DFT results

rhombohedral ScGa2AlO6 in No. 146
functional: SevenNet-l3i5 (machine-learned potential)
energy of formation: -2.51 eV per atom

tetragonal TaWCo6 in No. 123
functional: DFT (PBE)
remark: doubtful: it includes the strain energy of another functional's geometry
energy of formation: -0.12 eV per atom

orthorhombic Mo2C (dimolybdenum carbide) in No. 60, under 2.5 GPa
functional: CHGNet 0.3.0 (machine-learned potential)
volume: 12.5 Å³ per atom

CsCr4O8 in I4/m
functional: PBE+U
energy of formation: -2.10 eV per atom

orthorhombic tridymite (SiO2) in C2221, -0.8% uniaxial strain along [100]
functional: DFT (PBE)
energy relative to the unstrained cell: 0.184 meV/atom
uniaxial stress, positive in tension: -0.481 GPa

rhombohedral MgZnO2 in No. 160, under uniaxial strain of +2.4% in the [11-20] direction
functional: DFT-LDA
volume: 11.7 Å³ per atom

HfZrWNb2N5 in Imm2
functional: DFT (PBE)
volume: 11.2 Å³ per atom

monoclinic MnPt3O8 in No. 12, biaxial ε∥ = +0.75%, (001) plane
functional: MACE-MPA-0 (machine-learned potential)
volume: 11.2 Å³ per atom